DFT results

compound, case, functional, remark, "log₁₀ of the reaction probability per gas-surface collision at 300 °C, without blocking by the layer"
MoO2Cl2* → MoOCl2* + O* on Mo(321) already carrying 10.8 × 10¹⁴ H adatoms/cm², simulation cell of 1.11 nm² in the surface plane, harmonic transition-state theory on RPBE//rev-vdW-DF2, "the layer rearranges into a higher form than its reference, and a lower one may exist; may be too fast, as any rise to the separated fragments isn't counted", 0.0
reaction Al(CH3CH(CH2)CH3)3* → Al(CH3CH(CH2)CH3)2* + CH3CH(CH2)CH3* on Al-terminated θ-CuAl2(001) precovered with 1.6 acac per nm², "1.83 nm² cell, acac: acetylacetonate", harmonic transition-state theory on RPBE//rev-vdW-DF2, "only an estimate, as no saddle converged; may be too fast, as any rise to the separated fragments isn't counted", -24.1
reaction Ir(EtCp)(cod)* → Ir(cyclo[CCH2CH2CHCHCH2CH2CH])(EtCp)* + H* on Ir(111) precovered with 3.7 NH per nm², "1.61 nm² cell, cod: 1,5-cyclooctadiene", harmonic transition-state theory on RPBE//rev-vdW-DF2, "the search may have missed a lower arrangement of the layer; any barrier to entering the layer is left out; may be too fast, as any rise to the separated fragments isn't counted", -19.4
elementary step CH3CH(CH3)OH* → CH3CH(CH2)OH* + H* on EtCp-covered Ru(0001) (1.9 EtCp nm⁻²), simulation cell of 1.59 nm² in the surface plane, harmonic transition-state theory on optB88-vdW//rev-vdW-DF2, "the same calculation in rev-vdW-DF2 missed its lab check on clean surfaces' barriers; any barrier to entering the layer is left out; may be too fast, as any rise to the separated fragments isn't counted", -4.9
reaction RhCp(CO)2* → Rh(CO)2* + (Cp)* on Rh(111) precovered with 1.3 (Cp) per nm², simulation cell of 1.57 nm² in the surface plane, harmonic transition-state theory on RPBE//rev-vdW-DF2, "DFT didn't follow the whole path; may be too fast, as any rise to the separated fragments isn't counted", -1.5